Relaxed structures from a DFT study of MoCl5 adsorbed on Si0.5Ge0.5(100), with OH on each dimer's Si and H on its Ge, on alternate sides of the row

They can include metastable forms and reference structures, such as a clean host or a free molecule. Learned potentials proposed many of the starting structures, and made any amorphous part.

A slab (Cl5Ge28H24MoO4Si28, net moment 1 μB), relaxed in r2SCAN+rVV10 with the first 32 atoms held:
90
Lattice="11.0667 0 0 0 11.0667 0 0 0 32" pbc="T T F"
H 3.598 0.842 5.015
H 9.121 0.841 5.006
H 4.704 1.916 5.021
H 10.257 1.954 5.036
H 0.807 3.582 5.037
H 6.372 3.599 5.017
H 1.93 4.685 5.029
H 7.483 4.721 5.046
H 9.133 6.326 5.044
H 3.584 6.371 5
H 4.724 7.489 5.036
H 10.237 7.505 5.044
H 0.831 9.102 5.049
H 6.342 9.119 5.042
H 1.928 10.234 5.017
H 7.467 10.225 5.018
Ge 2.767 0 5.959
Ge 8.3 0 5.959
Si 0 2.767 5.959
Ge 5.533 2.767 5.959
Ge 2.767 5.533 5.959
Si 8.3 5.533 5.959
Si 0 8.3 5.959
Si 5.533 8.3 5.959
Si 1.383 1.383 7.343
Ge 6.917 1.383 7.343
Si 4.15 4.15 7.343
Ge 9.683 4.15 7.343
Si 1.383 6.917 7.343
Si 6.917 6.917 7.343
Ge 4.15 9.683 7.343
Ge 9.683 9.683 7.343
Si 2.725 2.807 8.68
Si 0.052 5.514 8.708
Ge 5.534 5.532 8.725
Ge 2.755 8.273 8.74
Si 8.259 8.302 8.693
Si 5.546 11.051 8.723
Ge 0.002 0.041 8.765
Ge 8.33 2.742 8.786
Ge 4.116 1.39 10.005
Ge 9.67 6.899 9.994
Si 1.373 4.134 10.139
Si 6.938 4.164 10.069
Si 1.397 9.684 10.063
Si 9.713 1.404 10.221
Ge 4.154 6.916 10.223
Ge 6.903 9.668 10.17
Ge 5.539 2.787 11.39
Si 8.295 5.536 11.371
Ge 11.065 8.305 11.387
Si 2.773 11.035 11.368
Ge 8.342 0 11.635
Si 0.03 2.776 11.582
Ge 2.719 5.502 11.649
Si 5.533 8.297 11.646
Si 1.419 1.265 12.798
Si 6.998 6.848 12.833
Ge 6.843 1.439 12.946
Ge 9.648 4.239 12.88
Si 9.776 9.613 12.899
Si 4.078 9.746 12.858
Ge 4.255 4.137 12.988
Ge 1.279 6.977 12.994
Ge 3.292 2.148 14.003
Ge 8.761 7.832 14.129
Si 0.463 10.602 14.124
Si 5.026 0.41 14.156
Ge 7.789 3.319 14.2
Si 6.12 5.119 14.184
Si 10.457 6.088 14.228
Ge 2.251 8.897 14.186
H 2.609 2.526 15.369
H 8.313 8.219 15.537
H 8.225 2.949 15.621
H 2.677 8.539 15.612
O 10.922 11.019 15.582
O 5.867 5.762 15.664
O 5.415 10.957 15.653
O 10.612 5.793 15.817
H 11.042 4.985 16.148
H 0.383 0.478 16.2
Cl 2.756 5.053 16.177
H 5.498 5.166 16.333
H 5.359 0.536 16.373
Cl 0.352 2.961 16.935
Cl 5.098 2.888 17.035
Cl 2.653 0.682 17.295
Mo 2.708 3.003 17.267
Cl 2.672 3.569 19.423

A slab (Cl5Ge28H24MoO4Si28, net moment 1 μB), relaxed in r2SCAN+rVV10 with the first 32 atoms held:
90
Lattice="11.0667 0 0 0 11.0667 0 0 0 32" pbc="T T F"
H 3.598 0.842 5.015
H 9.121 0.841 5.006
H 4.704 1.916 5.021
H 10.257 1.954 5.036
H 0.807 3.582 5.037
H 6.372 3.599 5.017
H 1.93 4.685 5.029
H 7.483 4.721 5.046
H 9.133 6.326 5.044
H 3.584 6.371 5
H 4.724 7.489 5.036
H 10.237 7.505 5.044
H 0.831 9.102 5.049
H 6.342 9.119 5.042
H 1.928 10.234 5.017
H 7.467 10.225 5.018
Ge 2.767 0 5.959
Ge 8.3 0 5.959
Si 0 2.767 5.959
Ge 5.533 2.767 5.959
Ge 2.767 5.533 5.959
Si 8.3 5.533 5.959
Si 0 8.3 5.959
Si 5.533 8.3 5.959
Si 1.383 1.383 7.343
Ge 6.917 1.383 7.343
Si 4.15 4.15 7.343
Ge 9.683 4.15 7.343
Si 1.383 6.917 7.343
Si 6.917 6.917 7.343
Ge 4.15 9.683 7.343
Ge 9.683 9.683 7.343
Si 2.726 2.81 8.674
Si 0.049 5.519 8.71
Ge 5.538 5.53 8.729
Si 8.253 8.303 8.688
Si 5.544 11.047 8.723
Ge 0.002 0.042 8.763
Ge 8.332 2.742 8.793
Ge 2.756 8.275 8.752
Ge 4.113 1.388 9.99
Ge 9.659 6.905 9.99
Si 1.386 4.147 10.13
Si 6.936 4.16 10.077
Si 1.399 9.7 10.067
Si 9.716 1.397 10.223
Ge 4.169 6.917 10.229
Ge 6.887 9.648 10.168
Ge 5.527 2.774 11.386
Si 8.278 5.552 11.379
Ge 11.053 8.32 11.374
Si 2.774 11.056 11.374
Si 0.054 2.779 11.56
Ge 8.326 11.043 11.618
Ge 2.738 5.506 11.656
Si 5.527 8.295 11.684
Si 1.451 1.311 12.809
Ge 9.682 4.253 12.829
Ge 6.812 1.386 12.922
Si 6.99 6.84 12.897
Si 9.751 9.605 12.901
Si 4.065 9.766 12.872
Ge 4.218 4.074 13.001
Ge 1.291 7.003 12.963
Ge 7.861 3.244 14.102
Si 6.15 4.975 14.105
Ge 2.193 8.952 14.149
Si 0.436 10.65 14.063
Si 4.971 0.451 14.181
Ge 3.242 2.172 14.174
Si 10.525 6.062 14.195
Ge 8.8 7.79 14.158
O 10.963 0.028 15.559
H 2.805 2.504 15.605
H 8.224 2.95 15.566
Cl 2.889 5.706 15.601
Cl 5.305 8.027 15.568
H 8.397 8.172 15.583
H 2.5 8.683 15.621
O 5.324 0.112 15.743
O 10.803 5.629 15.748
O 5.954 5.194 15.795
H 0.663 5.547 16.023
H 5.463 10.25 15.986
H 0.522 0.392 16.19
H 6.762 5.055 16.314
Mo 4.637 6.336 17.138
Cl 4.295 4.343 18.193
Cl 6.616 6.658 18.323
Cl 3.375 7.748 18.337

A slab (Cl5Ge28H24MoO4Si28, net moment 1 μB), relaxed in r2SCAN+rVV10 with the first 32 atoms held:
90
Lattice="11.0667 0 0 0 11.0667 0 0 0 32" pbc="T T F"
H 3.598 0.842 5.015
H 9.121 0.841 5.006
H 4.704 1.916 5.021
H 10.257 1.954 5.036
H 0.807 3.582 5.037
H 6.372 3.599 5.017
H 1.93 4.685 5.029
H 7.483 4.721 5.046
H 9.133 6.326 5.044
H 3.584 6.371 5
H 4.724 7.489 5.036
H 10.237 7.505 5.044
H 0.831 9.102 5.049
H 6.342 9.119 5.042
H 1.928 10.234 5.017
H 7.467 10.225 5.018
Ge 2.767 0 5.959
Ge 8.3 0 5.959
Si 0 2.767 5.959
Ge 5.533 2.767 5.959
Ge 2.767 5.533 5.959
Si 8.3 5.533 5.959
Si 0 8.3 5.959
Si 5.533 8.3 5.959
Si 1.383 1.383 7.343
Ge 6.917 1.383 7.343
Si 4.15 4.15 7.343
Ge 9.683 4.15 7.343
Si 1.383 6.917 7.343
Si 6.917 6.917 7.343
Ge 4.15 9.683 7.343
Ge 9.683 9.683 7.343
Si 2.726 2.805 8.678
Si 0.045 5.52 8.711
Ge 5.538 5.53 8.725
Ge 2.751 8.279 8.742
Si 8.258 8.305 8.694
Si 5.552 11.046 8.72
Ge 11.063 0.044 8.764
Ge 8.334 2.736 8.785
Ge 4.124 1.384 9.991
Ge 9.661 6.908 10.008
Si 1.363 4.131 10.131
Si 6.934 4.147 10.066
Si 1.4 9.704 10.066
Si 9.704 1.393 10.232
Ge 4.165 6.928 10.214
Ge 6.914 9.675 10.179
Ge 5.55 2.754 11.386
Si 8.285 5.52 11.371
Ge 11.053 8.34 11.391
Si 2.783 11.052 11.367
Si 0.028 2.76 11.58
Ge 2.734 5.496 11.607
Si 5.536 8.318 11.649
Ge 8.329 0.008 11.678
Si 1.46 1.299 12.801
Si 6.957 6.816 12.828
Ge 4.224 4.083 12.93
Ge 9.628 4.208 12.876
Ge 1.309 6.99 12.93
Si 4.092 9.776 12.863
Ge 6.815 1.433 13.009
Si 9.803 9.661 12.96
Ge 8.842 7.734 13.996
Ge 3.211 2.232 14.144
Si 0.558 10.64 14.138
Si 4.914 0.498 14.206
Ge 7.755 3.351 14.231
Si 6.009 5.096 14.169
Si 10.574 5.998 14.174
Ge 2.275 8.877 14.161
H 8.166 8.12 15.359
O 0.316 0.233 15.614
H 2.763 2.6 15.558
O 5.38 5.517 15.613
H 2.701 8.504 15.584
H 8.196 2.992 15.653
O 10.979 5.488 15.667
O 5.076 0.203 15.796
H 5.504 10.46 16.125
H 5.805 6.187 16.17
Cl 8.282 10.618 16.191
H 11.009 10.716 16.291
H 10.884 6.119 16.396
Cl 5.902 8.459 16.921
Cl 10.656 8.477 17.064
Cl 8.248 6.242 17.279
Mo 8.267 8.557 17.27
Cl 8.186 9.13 19.422

A slab (Ge28H24O4Si28), relaxed in r2SCAN+rVV10 with the first 32 atoms held:
84
Lattice="11.0667 0 0 0 11.0667 0 0 0 28" pbc="T T F"
H 3.598 0.842 5.015
H 9.121 0.841 5.006
H 4.704 1.916 5.021
H 10.257 1.954 5.036
H 0.807 3.582 5.037
H 6.372 3.599 5.017
H 1.93 4.685 5.029
H 7.483 4.721 5.046
H 9.133 6.326 5.044
H 3.584 6.371 5
H 4.724 7.489 5.036
H 10.237 7.505 5.044
H 0.831 9.102 5.049
H 6.342 9.119 5.042
H 1.928 10.234 5.017
H 7.467 10.225 5.018
Ge 2.767 0 5.959
Ge 8.3 0 5.959
Si 0 2.767 5.959
Ge 5.533 2.767 5.959
Ge 2.767 5.533 5.959
Si 8.3 5.533 5.959
Si 0 8.3 5.959
Si 5.533 8.3 5.959
Si 1.383 1.383 7.343
Ge 6.917 1.383 7.343
Si 4.15 4.15 7.343
Ge 9.683 4.15 7.343
Si 1.383 6.917 7.343
Si 6.917 6.917 7.343
Ge 4.15 9.683 7.343
Ge 9.683 9.683 7.343
Si 2.722 2.809 8.674
Si 0.046 5.517 8.703
Ge 5.537 5.53 8.721
Ge 2.756 8.276 8.742
Si 8.257 8.304 8.688
Si 5.547 11.05 8.714
Ge 0.002 0.041 8.761
Ge 8.334 2.738 8.787
Ge 4.114 1.387 9.987
Ge 9.662 6.904 9.991
Si 1.364 4.132 10.129
Si 6.938 4.161 10.063
Si 1.399 9.697 10.061
Si 9.719 1.396 10.224
Ge 4.165 6.916 10.219
Ge 6.904 9.668 10.165
Ge 5.533 2.777 11.37
Si 8.282 5.542 11.365
Ge 11.054 8.323 11.375
Si 2.772 11.054 11.362
Si 0.036 2.767 11.571
Ge 2.724 5.494 11.609
Si 5.538 8.305 11.635
Ge 8.343 11.058 11.627
Si 1.448 1.289 12.815
Si 6.99 6.85 12.844
Si 4.083 9.762 12.839
Ge 6.837 1.432 12.926
Ge 4.221 4.09 12.949
Ge 9.646 4.238 12.857
Ge 1.29 6.979 12.939
Si 9.769 9.61 12.918
Si 5.016 0.433 14.113
Ge 3.268 2.165 14.123
Ge 7.773 3.328 14.147
Si 6.062 5.098 14.121
Ge 8.789 7.791 14.135
Ge 2.262 8.881 14.124
Si 0.492 10.597 14.08
Si 10.515 6.062 14.158
H 2.838 2.501 15.572
H 8.166 2.98 15.597
O 5.715 5.666 15.639
H 8.364 8.159 15.561
H 2.659 8.545 15.571
O 0.002 11.034 15.606
O 5.388 10.984 15.645
O 10.806 5.694 15.747
H 0.381 5.001 15.923
H 6.154 0.318 16.063
H 0.679 0.325 16.187
H 5.356 5.04 16.273
